First-principles data

compound  system  theory  remark  result
TiN (100), bare  reaction Mo(cht)(CO)3 → C10H7MoO3* + H* (by C-H scission, on the surface's metal atoms; Mo(cht)(CO)3 = tricarbonyl(cycloheptatriene)molybdenum) at a full inhibitor layer of butanal (bound by butanal → C4H7O* + ½ H2; 5.6 per nm²), 1.78 nm² of surface per supercell  r2SCAN+rVV10  -  Bader charge of the reacting C atom at the transition state -0.01 e; Bader charge of the reacting H atom at the transition state -0.35 e
4H-SiC(000-1) with bilayer-height steps and H termination away from the reaction site  reaction Cl* + H* → HCl(g) (recombinative desorption) at an atom of a step's edge and a top atom bonded to it (Si-Cl and C-H), slab model with a 2.62 nm² lateral cell  r2SCAN+rVV10  the saddle may be that of another motion  Bader charge of the reacting C atom at the transition state -2.79 e; Bader charge of the reacting Si atom at the transition state 2.74 e; Bader charge of the reacting H atom at the transition state 0.31 e; Bader charge of the reacting Cl atom at the transition state -0.29 e
bare ruthenium(0001)  reaction Ru(chd)(CO)3 → Ru(chd)(CO)2* + CO* (Ru(chd)(CO)3 = tricarbonyl(1,3-cyclohexadiene)ruthenium) at a full inhibitor layer of ethanol (bound by EtOH → C2H5O* + ½ H2; 5.7 per nm²), less one molecule per cell,, 1.57 nm² of surface per supercell  r2SCAN+rVV10  the inhibitors move aside, over an unknown barrier  Bader charge of the reacting C atom at the transition state 0.71 e
methylated amorphous SiO2 as a model for SiOCH, with 2.8 Si–CH3 nm⁻² and 1.4 OH nm⁻²  reaction [C10H22Si]H* + RuO4 → [C10H22Si]ORuO2(OH)* at a full inhibitor layer of (dimethylamino)dimethyl(octyl)silane (bound by SiMe2(nOct)(NMe2) + H* → SiC10H23* + C2H7N; 0.7 per nm²), 1.45 nm² of surface per supercell  r2SCAN+rVV10  one patch of a glass that a learned potential made; the slab may have a lower form  Bader charge of the reacting C atom at the transition state -0.80 e; Bader charge of the reacting H atom at the transition state 0.42 e
bare tungsten(110)  reaction Hf(NMe2)4 → C8H23HfN4* + H* (by C-H scission; Hf(NMe2)4 = tetrakis(dimethylamido)hafnium) at a full inhibitor layer of CF3COOH (bound by CF3COOH → C2OF3* + O* + ½ H2; 3.4 per nm²), less one molecule per cell,, 1.48 nm² of surface per supercell  r2SCAN+rVV10  -  Bader charge of the reacting C atom at the transition state 0.53 e; Bader charge of the reacting H atom at the transition state -0.24 e
bare Rh(111)  reaction BuSH → C4H9S* + H* (by C-H scission; BuSH = butanethiol), 0.99 nm² cell  r2SCAN+rVV10  r2SCAN+rVV10's magnetism here may be an artefact  Bader charge of the reacting C atom at the transition state -0.10 e; Bader charge of the reacting H atom at the transition state 0.00 e
AlN(10-10) passivated with NH2 on Al and H on N, one on each top-layer atom  reaction N-AlMe(OiPr)* + H → N-Al(OiPr)(CH2)* + H2 (hydrogen abstraction by a radical; following N-H* + AlMe2(OiPr) → N-AlMe(OiPr)* + CH4; the grafted Al is bonded to one N and one NH2 of the surface), slab model with a 0.93 nm² lateral cell  r2SCAN+rVV10  -  Bader charge of the reacting C atom at the transition state -0.79 e
bare copper(111)  reaction toluidine → C7H8N* + H* (by C-H scission; toluidine = p-toluidine), 0.88 nm² of surface per supercell  r2SCAN+rVV10  -  Bader charge of the reacting C atom at the transition state -0.11 e; Bader charge of the reacting H atom at the transition state -0.19 e